According to r2SCAN with HSE06 band edges, a vanadium substitutional on hafnium in monoclinic hafnium(IV) oxide (each chemical potential set to the energy per atom of the pure element) (remark: not checked against measurements) has a formation energy with Fermi level in mid gap of 4.30 eV and a most stable charge with Fermi level in mid gap of -1 e.

According to HSE06, K on Si's site in diamond cubic Si [Fd-3m] (with the pure elements as reservoirs) (remark: not checked against measurements) has a formation energy with Fermi level in mid gap of 5.10 eV, a most stable charge with Fermi level in mid gap of 0.00 e, a formation energy with Fermi level at valence band top (charge +1) of 4.64 eV and a formation energy with Fermi level at valence band top (charge 0) of 5.10 eV.